First-principles data

Task: estimate the r2SCAN result for CoAlB [Pmmm].
Answer: magnetic moment per atom 0.16 μB/atom

Task: estimate the r2SCAN result for ScHfSi [Amm2] (remark: the magnetic order is undecided).
Answer: magnetic moment per atom 0.10 μB/atom

Q: What does r2SCAN give for silver selenate [Pnma]?
A: The magnetic moment per atom is 0.00 μB/atom.

Task: estimate the HSE06 result for Rb6PbMgSc4S12 [P-1].
Answer: magnetic moment per atom 0.00 μB/atom

Task: estimate the r2SCAN result for CaAlO2 [Pbam].
Answer: magnetic moment per atom 0.00 μB/atom

Task: estimate the r2SCAN result for Co3Pd [Pm-3m].
Answer: magnetic moment per atom 1.52 μB/atom

Q: What does r2SCAN give for Sn5Ge4 [I-4m2]?
A: The magnetic moment per atom is 0.00 μB/atom.

Q: What does r2SCAN+U give for CaMnFe4O8 [R3m]?
A: The magnetic moment per atom is 0.00 μB/atom.

Task: estimate the r2SCAN result for Ba2HfOS3 [C2/m].
Answer: magnetic moment per atom 0.00 μB/atom

Task: estimate the r2SCAN+rVV10 result for Zn2Nb2Se5 [Pca21].
Answer: magnetic moment per atom 0.00 μB/atom

Task: estimate the r2SCAN+rVV10 result for MgCoCuZn2As3 [C2/m].
Answer: magnetic moment per atom 0.00 μB/atom

Task: estimate the r2SCAN+rVV10 result for LaMnRuO6 [P312].
Answer: magnetic moment per atom 0.00 μB/atom

Task: estimate the r2SCAN+rVV10 result for MgZr2SnO6 [Pmc21].
Answer: magnetic moment per atom 0.00 μB/atom

Q: What does r2SCAN+rVV10 give for ScWAs3 [P21/m]?
A: The magnetic moment per atom is 0.00 μB/atom.

Task: estimate the r2SCAN result for FeTe2 [Pa-3] (remark: the magnetic order is undecided).
Answer: magnetic moment per atom 0.00 μB/atom

Task: estimate the r2SCAN result for CoRuSi2 [P21] (remark: the magnetic order is undecided).
Answer: magnetic moment per atom 0.00 μB/atom